Mo(110) (clean), band of the bend of SiH bonded to four Mo (the lower in wavenumber of 2 such; one mode per cell) at the reacting site after the step SiH2Cl* → SiH2* + Cl* (earlier: SiH2Cl2 dissociates at its bond to Cl), 1.1 nm² cell by rev-vdW-DF2 (remark: such values missed their lab check in r2SCAN+rVV10; the product may have lower forms) => harmonic wavenumber 435 cm-1
Ir(111) (clean), band of the skeletal bend at Si bonded to three F and Ir (the lower in wavenumber of 2 such; 2 modes per cell) at the reacting site before the step F* + SiF3* → SiF4 (earlier: SiF4 dissociates at its bond to F), 1.0 nm² cell by r2SCAN+rVV10 (remark: such values missed their lab check in r2SCAN+rVV10) => harmonic wavenumber (intensity-weighted mean) 314 cm-1
clean Ge(001)-(2×1) surface, band of the scissor of PH2 bonded to Ge (one mode per cell) at the reacting site after the step PH3(g) → PH2* + H* (at the two atoms of one dimer (bare Ge and bare Ge)), 2.6 nm² cell by rev-vdW-DF2 (remark: the product may have lower forms) => harmonic wavenumber 1048 cm-1
alpha-quartz SiO2 (P3_221), (V_Si + S_O) complex, charge 0, C1 symmetry, local vibrational mode: the 2nd highest of 2, mostly of atoms other than the defect's S, in a phonon gap by PBEsol at r2SCAN's lattice (remark: its lab check passed, but had no case like this; the defect's name may not fit its relaxed structure) => harmonic wavenumber 898 cm-1
2H-AlN, (Y_Al + C_N) complex, charge +3, C1 symmetry, local vibrational mode: the only one, mainly a stretch of N-C by PBEsol at r2SCAN's lattice (remark: the structure may be metastable in r2SCAN) => harmonic wavenumber 1108 cm-1
zinc-blende InP (F-43m), (P_In + O_P) complex, charge +3, C3v symmetry, further mode above the host's phonon bands: the 2nd highest of 3, largest on a P with 4 In as neighbours by r2SCAN => harmonic wavenumber 356 cm-1
rock-salt MgO, (Ti_Mg + N_O) complex, charge 0, C4v symmetry, local vibrational mode: the only one, mainly a stretch of Ti-N by HSE06 at r2SCAN's lattice (remark: its lab check passed, but had no case like this) => harmonic wavenumber 782 cm-1
antiferrodistortive SrTiO3, (H_i + Mg_Ti) complex, charge -1, Cs symmetry, local vibrational mode: the highest of 3, mainly a stretch of O-H by PBEsol at r2SCAN's lattice (remark: the perfect host has unstable modes in r2SCAN; rough, as the stretch pulls hard on its neighbours) => harmonic wavenumber 3249 cm-1
4H-SiC (P63mc), Mg on Si's site next to P on C's site, 4H polytype, charge +1, nearly C3v symmetry, local vibrational mode: the 2nd highest of 3, mostly of atoms other than the defect's Mg, in a phonon gap by HSE06 at r2SCAN's lattice (remark: its lab check passed, but had no case like this; the ground state's spin is unsure) => harmonic wavenumber (96-site cell, one k-point) 727 cm-1
amorphous InGaZnO4 slab bearing 6.9 OH per square nanometer of surface, band of the bend of OH bonded to Ga and In (mixed with the bend of OH bonded to two Zn; the 3rd highest in wavenumber of 3 such; 2 modes per cell) at the reacting site before the step O-H* + O-SiH2(NEt2)* → (O)2SiH2* + HNEt2 (earlier: SiH2(NEt2)2 binds at O-H and loses NEt2 as HNEt2), 1.2 nm² cell by PBEsol (remark: such values missed their lab check in r2SCAN+rVV10; one small patch, and a learned potential made the glass) => harmonic wavenumber (intensity-weighted mean) 787 cm-1
(2×2)-O/Ru(0001), 0.25 ML in hcp hollow sites, band of the rock of CH3 bonded to C (mixed with the twist of CH2 bonded to C and two Ru; the 4th highest in wavenumber of 4 such; one mode per cell) at the reacting site after the step ZnEt2 → ZnEt* + Et*, 1.0 nm² cell by rev-vdW-DF2 (remark: such values missed their lab check in r2SCAN+rVV10; the product may have lower forms) => harmonic wavenumber 852 cm-1
O-capped TiN(111), 1 ML O at next-layer N sites, H on one O in three, band of the symmetric Ti-O stretch of O bonded to three Ti (mixed with the symmetric Ti-O stretch of OH bonded to three Ti; the higher in wavenumber of 2 such; one mode per cell), 0.9 nm² cell by r2SCAN+rVV10 (remark: such values missed their lab check in r2SCAN+rVV10; an idealized termination) => harmonic wavenumber 628 cm-1, harmonic wavenumber with D in place of H 626 cm-1